Simulation summary

OsO4 (C2/c) by PBE0 => calculated lowest direct bandgap 5.98 eV